According to B2GP-PLYP-D3(BJ)//ωB97X-D3(BJ), the gas-phase electron-impact dissociative ionization e + TaCl3Br → TaCl2Br⁺ + Cl + 2e (remark: not checked against measurements) has a thermochemical threshold energy at 0 K of 11.82 eV.

At the r2SCAN-D4//ωB97X-D3(BJ) level, gas-phase negative ion formation via e⁻ + NbCl5(CO) → NbCl4(CO)⁻ + Cl (remark: not checked against measurements) shows a thermochemical threshold energy at 0 K of -0.06 eV.

According to CCSD(T)//ωB97X-D3(BJ), the reaction SbOCl2(g) + e⁻ → SbOCl(g) + Cl⁻(g) (remark: not checked against measurements) has a thermochemical threshold energy at 0 K of -1.98 eV.

At the B2GP-PLYP-D3(BJ)//ωB97X-D3(BJ) level, dissociative electron ionisation of an isolated PtBr4 molecule giving neutral PtBr3, Br⁺ and 2 outgoing electrons (remark: not checked against measurements; a ground state's spin is unsure) shows a thermochemical threshold energy at 0 K of 13.42 eV.

At the r2SCAN-D4//ωB97X-D3(BJ) level, gas-phase negative ion formation via e⁻ + AlHBr2 → AlBr2⁻ + H (remark: not checked against measurements) shows a thermochemical threshold energy at 0 K of 1.07 eV.

At the r2SCAN-D4//ωB97X-D3(BJ) level, the gas-phase dissociative electron attachment e⁻ + Zn(Me-amd) → Zn + Me-amd⁻ (Me-amd: N,N'-dimethylacetamidinato) (remark: not checked against measurements) shows a thermochemical threshold energy at 0 K of -0.33 eV.

According to B2GP-PLYP-D3(BJ)//ωB97X-D3(BJ), the gas-phase ion-pair formation e⁻ + SiFCl → SiCl⁺ + F⁻ + e⁻ (remark: not checked against measurements) has a thermochemical threshold energy at 0 K of 10.20 eV.

At the PBE0-D3(BJ)//ωB97X-D3(BJ) level, the gas-phase dissociative ionization e⁻ + InCl3(NCMe) → InCl2(NCMe) + Cl⁺ + 2 e⁻ (NCMe: acetonitrile) (remark: not checked against measurements) shows a thermochemical threshold energy at 0 K of 16.88 eV.

According to r2SCAN-D4//ωB97X-D3(BJ), the gas-phase dissociative ionization e⁻ + Mo(O)MeCl → MoMeCl + O⁺ + 2 e⁻ (remark: not checked against measurements) has a thermochemical threshold energy at 0 K of 20.42 eV.

At the ωB97M-V//ωB97X-D3(BJ) level, the gas-phase dissociative electron attachment e⁻ + GeH3(tBu) → GeH2(tBu)⁻ + H (remark: not checked against measurements) shows a thermochemical threshold energy at 0 K of 1.98 eV.

According to r2SCAN-D4//ωB97X-D3(BJ), the gas-phase dissociative electron attachment e⁻ + ZnEt(OiPr) → ZnEt + OiPr⁻ (remark: not checked against measurements) has a thermochemical threshold energy at 0 K of 1.92 eV.

According to ωB97M-V//ωB97X-D3(BJ), the gas-phase dissociative ionization e⁻ + InH3(C2H4) → InH2(C2H4) + H⁺ + 2 e⁻ (remark: not checked against measurements) has a thermochemical threshold energy at 0 K of 16.49 eV.

According to B2GP-PLYP-D3(BJ)//ωB97X-D3(BJ), the gas-phase dissociative ionization e⁻ + Zn(iPr) → Zn⁺ + iPr + 2 e⁻ (remark: not checked against measurements) has a thermochemical threshold energy at 0 K of 9.59 eV.

According to r2SCAN-D4//ωB97X-D3(BJ), the gas-phase dissociative ionization e⁻ + CH2=C=O → CH2C + O⁺ + 2 e⁻ (parent molecule: ketene) has a thermochemical threshold energy at 0 K of 21.30 eV.

At the r2SCAN-D4//ωB97X-D3(BJ) level, gas-phase negative ion formation via e⁻ + MnCl(CO)5 → Mn(CO)5⁻ + Cl (remark: not checked against measurements; the double hybrid and the other functionals disagree) shows a thermochemical threshold energy at 0 K of 0.29 eV.

According to r2SCAN-D4//ωB97X-D3(BJ), dissociative electron ionisation of an isolated MoSF molecule giving neutral MoS, F⁺ and 2 outgoing electrons (remark: not checked against measurements) has a thermochemical threshold energy at 0 K of 23.19 eV.